Calculated properties

transition-state theory with Eckart tunneling on r2SCAN-D4//ωB97X-D3(BJ) predicts that the gas-phase protolysis Pt(CH3)2(cod) + CH3SH → Pt(CH3S)(CH3)(cod) + CH4 (cod: 1,5-cyclooctadiene) (remark: the same calculation in ωB97M-V missed its lab check on rates) has a log10 of the rate constant in cm³ molecule⁻¹ s⁻¹ (100 °C, high-pressure limit) of -27.0, a log10 of the rate constant in cm³ molecule⁻¹ s⁻¹ (200 °C, high-pressure limit) of -24.6, a log10 of the rate constant in cm³ molecule⁻¹ s⁻¹ (300 °C, high-pressure limit) of -23.0 and a log10 of the rate constant in cm³ molecule⁻¹ s⁻¹ (400 °C, high-pressure limit) of -21.8. LAK on r2SCAN geometries gives an O atom (bonded to 3 In and 1 Ga; 3.96 Å from the defect) at an O vacancy holding two H (charge 0; as two H on metals; the missing O was bonded to 2 In and 1 Ga; nearest metals Ga at 1.9 Å, In at 2.0 Å, In at 2.1 Å, In at 3.4 Å and In at 3.8 Å) in amorphous In-Ga oxide (In:Ga = 2:1) (remark: such values missed their lab check; a learned potential made the glass; the structure isn't a minimum in HSE06; includes a lasting rearrangement of the glass; the sign means little, as η is near 1) a quadrupole coupling C_Q of ¹⁷O of -2.42 MHz. ωB97X-D3(BJ) gives the gas-phase reaction of the rhodium amidinate complex Rh(Me-amd)(CO)2 with atomic fluorine to form Rh(CH3NC(CH3)NCH2)(CO)2 and HF (Me-amd: N,N'-dimethylacetamidinate) a Hirshfeld charge on the Rh in the first product of 0.19 e, a F-H distance (new bond in the second product) of 0.93 Å, a F-H Mayer bond order (new bond in the second product) of 0.97 and a Hirshfeld charge on the F in the second product of -0.22 e. ωB97X-D3(BJ) gives the transition state of the gas-phase protolysis Pt(CH3)3Cp + HI → Pt(CH3)2CpI + CH4 (step 2 of 2 on the singlet surface) a H-C distance (bond that the reaction forms) of 1.14 Å and a H-C Mayer bond order (bond that the reaction forms) of 0.76. rev-vdW-DF2 gives the band of the antisymmetric Si-O stretch of O bonded to two Si (one mode per cell) at the reacting site before the step O-SiMe3* + HfCl4 → O-HfCl3* + SiMe3Cl (earlier: SiMe3(NMe2) binds at O-H and loses NMe2 as HNMe2) on alpha-cristobalite SiO2 (101) surface carrying 4.9 × 10¹⁴ single silanols/cm² (1.6 nm² supercell) (remark: such values missed their lab check in r2SCAN+rVV10) a harmonic wavenumber of 1042 cm-1. HISS gives a chlorine-for-nitrogen substitution in w-AlN (M_tot = 0 μ_B at q = 0, M_tot = 1 μ_B at q = -1) (remark: such barriers missed their lab check, and real ones can be far lower) a classical capture barrier from the configuration-coordinate curves (electron capture at charge 0) of 0.00 eV and a Marcus capture barrier (electron capture at charge 0) of 0.00 eV. DD-PBE0 on HSE06 geometries predicts that a niobium-for-magnesium substitution in rock-salt MgO (charge +1, spin 1, about D4h symmetry, nucleus: Nb with 6 O at 2.11 to 2.18 Å, part of the defect and with the most spin) has a net spin on the atom (in its Voronoi cell) of 1.517 electrons. r2SCAN gives an O atom (bonded to 1 In, 1 Ga and 1 Zn; 3.74 Å from the defect) at an O vacancy with one H 2.6 Å away (charge -1; as H on metal; the missing O was bonded to 1 In and 2 Ga; the metals nearest to the vacant site are Ga at 1.4 Å, In at 1.9 Å, Ga at 2.1 Å, Zn at 3.1 Å and Ga at 3.4 Å) in amorphous 1:4:1 indium-gallium-zinc oxide (remark: not checked against measurements; a learned potential made the glass; metals trap two of the electrons, and in HSE06 such forms are almost never as stable as charge +1; without the cell's charged background, about 0.2 eV higher per unit of positive charge; with the core hole its sign may differ) an initial-state O 1s binding-energy shift (relative to its element's mean in the defect-free film) of -0.71 eV and an initial-state O 1s binding-energy shift (relative to the same atom without the defect) of -0.22 eV. RPBE on rescaled r2SCAN geometries predicts that an unsupported 0.85-nm-thick nanosheet with (110) faces, made of AlOs [Pm-3m] (4-layer slab) (remark: this method missed its lab check on elements' work functions) has a work function of 4.72 eV. r2SCAN+rVV10 predicts that a surface Ir atom (bonded to 9 Ir, and to N of the adsorbate; 0.1 Å above the adsorbate-free surface's top heavy atom) beside reacted SiH2(NMe2)2 (split into C4H12N2Si (on Ir) and 2 × H (on Ir)) on Ir(111) (clean surface) (adsorbed at an areal density of 0.98/nm²) (remark: other products may be lower) has a shortest bond length Ir-Ir of 2.68 Å, a longest bond length Ir-Ir of 2.79 Å and a bond length Ir-N (to the adsorbate) of 2.21 Å. PBEsol on HSE06 geometries gives a missing oxygen atom adjacent to a boron-for-silicon substitution in zircon-type HfSiO4 (charge +2, spin 1/2, about Cs symmetry, nucleus: Si with 4 O at 1.62 to 1.63 Å, 3.34 Å from the atom with the most spin, mean of 2 alike) a net spin on the atom (in its Voronoi cell) of -0.001 electrons. PBEsol on HSE06 geometries predicts that a ruthenium interstitial in sapphire (Al2O3) (charge +1, spin 1/2, about Ci symmetry, nucleus: O with 4 Al at 1.89 to 2.13 Å and 1 Ru at 2.08 Å, 2.08 Å from the atom with the most spin, mean of 4 alike) (remark: the sign means little, as η is near 1) has a quadrupole coupling eQVzz/h of ¹⁷O of 2.24 MHz. binary-encounter-Bethe (BEB) theory on G0W0 levels//ωB97X-D3(BJ) predicts that gaseous Pt(CO)3 (name: tricarbonylplatinum) (remark: not checked against measurements) has an electron-impact ionization rate coefficient (Maxwellian electrons, kT = 2 eV) of 4.8e-16 m³/s, an electron-impact ionization rate coefficient (Maxwellian electrons, kT = 3 eV) of 3.4e-15 m³/s, an electron-impact ionization rate coefficient (Maxwellian electrons, kT = 5 eV) of 2e-14 m³/s and an electron-impact ionization rate coefficient (Maxwellian electrons, kT = 10 eV) of 1e-13 m³/s. HSE06 predicts that a zinc-for-gallium substitution adjacent to a tin-for-gallium substitution in monoclinic Ga2O3 (most favourable atomic arrangement for each defect charge) (remark: the pair may not be bound; the supercell may bias an open shell's anisotropy; not checked against measurements) has a change in formation energy at a hydrostatic volume change of -1.5% (charge +2, Fermi level at the valence band top) of 206 meV, a change in formation energy at a hydrostatic volume change of +1.5% (charge +2, Fermi level at the valence band top) of -203 meV, a change in formation energy at -2% biaxial strain in the (001) plane (charge +2, Fermi level at the valence band top) of 434 meV, a change in formation energy at +2% biaxial strain in the (001) plane (charge +2, Fermi level at the valence band top) of -284 meV, a change in formation energy at -1% strain under uniaxial stress along [100] (charge +2, Fermi level at the valence band top) of 61 meV and a change in formation energy at +1% strain under uniaxial stress along [100] (charge +2, Fermi level at the valence band top) of -58 meV. r2SCAN predicts that amorphous Na2Si2O5 with one added Rh atom (charge state q = 0, lowest-energy site per supercell, averaged over supercells) (remark: not checked against measurements; a learned potential made the glass) has a solution energy (against bulk Rh) of 3.13 eV and a solution energy (against a free Rh atom) of -2.28 eV. rev-vdW-DF2 gives CH2CH2OH on Ru(0001) with 1.9 preadsorbed MeCp ligands per nm² (1.59 nm² surface supercell) (remark: this method missed its lab check on clean surfaces) a formation energy (against CH4(g), H2O(g) and H2(g)) of 1.46 eV. HSE06 gives O_i near the SiO2/4H-SiC interface on the polar c-plane faces (SiO2/4H-SiC(000-1) C-face interface 2, 0.6 Å into the amorphous SiO2, neighbours 2 Si at q = 0 and 2 Si at q = -2) (remark: one site in one model; its rebonding leaves an atom further out short of a bond; the defect moves or rebonds away from this site) a net spin moment (charge state -2) of 0.00 μB, a length of the O atom's shortest bond, to Si (charge state -2) of 1.597 Å and an intrinsic atomic orbital (IAO) charge of the O atom (charge state -2) of -0.92 e. transition-state theory with Eckart tunneling on r2SCAN-D4//ωB97X-D3(BJ) predicts that the reaction NiCl2(g) + Si2Cl6(g) → Ni(SiCl3)Cl(g) + SiCl4(g) (remark: not checked against measurements; needs a change of spin, so may be far slower) has a log10 of the rate constant in cm³ molecule⁻¹ s⁻¹ (100 °C, triplet path, high-pressure limit) of -22.3, a log10 of the rate constant in cm³ molecule⁻¹ s⁻¹ (200 °C, triplet path, high-pressure limit) of -20.5, a log10 of the rate constant in cm³ molecule⁻¹ s⁻¹ (300 °C, triplet path, high-pressure limit) of -19.3 and a log10 of the rate constant in cm³ molecule⁻¹ s⁻¹ (400 °C, triplet path, high-pressure limit) of -18.5. rev-vdW-DF2 gives SiHI2 adsorbed on Si-terminated PtSi(011) (axes b < a < c) with 15.8 Si per nm² adsorbed beforehand (1.58 nm² surface supercell) (remark: the surface itself rearranges; the search may have missed a lower arrangement of the layer) a shortest bond from adsorbate Si to surface Si of 2.35 Å, a I-Si bond length within the adsorbate of 2.49 Å and a Si-H bond length within the adsorbate of 1.49 Å. RPBE on r2SCAN+rVV10 geometries predicts that a shorted capacitor of wurtzite Al0.67Sc0.33N (0001) between Ti-ended TiN(111) electrodes (8 cation planes thick, ordered alloy with zigzag chains of the rarer cation, rock-salt TiN strained to fit the film, abrupt single-domain model, with Ru in place of the metal of the electrode's first plane at its top interface, at the bottom electrode) (remark: the same calculation in r2SCAN+rVV10 missed its lab check; the electrode is strained by up to 5.6%; an electrode reconstructed; includes any change in the interface's bonding) has a change in the electron barrier on polarization switching (pointing away from the electrode minus toward it) of -0.92 eV. DD-PBE0 on HSE06 geometries predicts that a substitutional tellurium dopant adjacent to a substitutional germanium dopant in diamond cubic Si [Fd-3m] (charge +1, spin 1/2, about C3v symmetry, nucleus: Te with 3 Si at 2.63 to 2.64 Å and 1 Ge at 2.73 Å, part of the defect, 2.73 Å from the atom with the most spin) (remark: probably depends on the cell's size; sensitive to the k-mesh) has a net spin on the atom (in its Voronoi cell) of 0.019 electrons. ωB97X-D3(BJ) gives gaseous LaEt3⁻ (doublet, anion of: triethyllanthanum) a La-C distance (center to ligand) of 2.542 Å and a C-La-C angle of 111 degrees. PBEsol ΔSCF on r2SCAN+rVV10 geometries gives a surface Ga atom (bonded to 3 As, and to O of the adsorbate; 0.4 Å below the adsorbate-free surface's top heavy atom; one of 2 alike) beside intact adsorbed O3 on bare GaAs(110) (coverage 0.74 per nm²) (remark: its lab check passed, but had no case like this; its calibration, in a metal, may not carry over; at best metastable, as a reacted form is lower; a bond of the surface opens) a core-level Ga 2p3/2 binding energy (from the vacuum level of the adsorbate-free surface, calibrated to one measured line) of 1121.91 eV. ωB97M-V//r2SCAN+rVV10 predicts that MeOH adsorbed on GaN(10-10), with one OH on each top Ga and one H on each top N (undissociated, 1.01 molecules/nm²) (remark: not checked against measurements) has an adsorption energy (negative if bound) of -0.72 eV. r2SCAN gives an yttrium-for-zirconium substitution adjacent to a phosphorus-for-silicon substitution in zircon (ZrSiO4) (charge 0, C2v symmetry, local vibrational mode: the only one) (remark: may lie within the host's longitudinal optical band) a share of the mode's kinetic energy (on the defect's P) of 0.28, a share of the mode's kinetic energy (on an O 1.53 Å from the defect's P, the higher in share of 2 such) of 0.13, a share of the mode's kinetic energy (on an O 1.53 Å from the defect's P, the lower in share of 2 such) of 0.13, a share of the mode's kinetic energy (on an O 1.54 Å from the defect's P, the higher in share of 2 such) of 0.07, a share of the mode's kinetic energy (on an O 1.54 Å from the defect's P, the lower in share of 2 such) of 0.07 and an angle of the motion from the c axis (for the defect's P) of 0 degrees. PBEsol on HSE06 geometries gives an O vacancy with added 2 H (charge 0; 2.2 Å into the amorphous Al2O3 from the interface; nearest its centre are H at 1.2 Å, Al at 1.7 Å and O at 1.8 Å) in a stack of Al2O3 on SiO2 (both amorphous) (remark: atoms' shifts narrowly missed their lab check; one small model of the interface) an initial-state O 1s binding-energy shift caused by the defect (one atom 3.5 Å from the defect's centre, the lower in value of 2 sorts there) of -0.37 eV, an initial-state O 1s binding-energy shift caused by the defect (one atom 3.5 Å from the defect's centre, the higher in value of 2 sorts there) of 0.04 eV, an initial-state O 1s binding-energy shift caused by the defect (one atom 3.6 Å from the defect's centre) of 0.10 eV, an initial-state Al 2p binding-energy shift caused by the defect (one atom 3.6 Å from the defect's centre) of -0.30 eV, an initial-state Al 2p binding-energy shift caused by the defect (one atom 3.7 Å from the defect's centre) of -0.08 eV and an initial-state O 1s binding-energy shift caused by the defect (one atom 3.7 Å from the defect's centre) of 0.05 eV. r2SCAN + T-matrix and Boltzmann transport predicts that an arsenic-for-oxygen substitution in cassiterite (SnO2) (charge state +3, off-site As (interstitial–vacancy-like), free-carrier scattering neglected, defect concentration 1×10²⁰ cm⁻³, directionally averaged) (remark: this method missed its lab check on dopants that give free carriers; the defect's scattering is probably a little low) has a lattice thermal conductivity at 300 K (with only the defect's force-constant change) of 22.2 W/(m K). HSE06 on r2SCAN geometries predicts that an In atom (bonded to 6 O at 2.16 to 2.23 Å) in amorphous InZnO_x (In/Zn = 2/1) (quenched structure 5, no defects) (remark: such values missed their lab check, which had only other elements; a learned potential made the glass) has a quadrupole coupling C_Q of ¹¹⁵In of -136 MHz. binary-encounter-Bethe (BEB) theory on G0W0 levels//ωB97X-D3(BJ) gives gaseous InCl(AsH3) (name: (arsine)chloroindium) (remark: not checked against measurements) an electron energy at the peak of the ionization cross section of 62 eV. r2SCAN-D4//ωB97X-D3(BJ) gives the NiH(tmeda)Cl + SiCl(CH3)3 product channel of the gas-phase Ni(tmeda)Cl2 + SiH(CH3)3 reaction (tmeda: tetramethylethylenediamine) (remark: not checked against measurements) an activation enthalpy at 298 K (from separated reactants, triplet path) of 72.3 kJ/mol. PW6B95-D3(BJ)//ωB97X-D3(BJ) gives the gas-phase ligand exchange NbH3Cp2 + AlH3 → NbH4Cp + AlH2Cp (remark: not checked against measurements) a reaction enthalpy at 298 K of 222.5 kJ/mol. HSE06 on r2SCAN+rVV10 geometries gives the polar Pca2₁ phase of ZrO2 with 6.25 cat.% Nd and compensating vacancies on 1.56% of O sites ((001) film, in-plane biaxial strain -2%, a single quasi-random Zr30Nd2O63 configuration) (remark: not checked against measurements; 4f levels left out) a computed band gap (counting any defect levels) of 4.88 eV.